Computed values

Formula & Symmetry & Case & Functional & ρ_calc [g cm⁻³] & Average distance from each atom to its closest neighbor [Å] & Lattice parameter a [Å] & Lattice parameter c [Å] \\
\hline
Co-Pd-Ni compound CoPd2Ni9 & I4/mmm & I4/mmm site ordering, fraction of unlike pairs = 56% & r²SCAN & 9.693 & 2.489 & 5.073 & 21.30 \\